Simulation summary

LDA gives ordered SnS₀.₅Te₀.₅ [R3̄m, No. 166] an energy per atom referenced to the Amm2 structure of -52.05 meV/atom.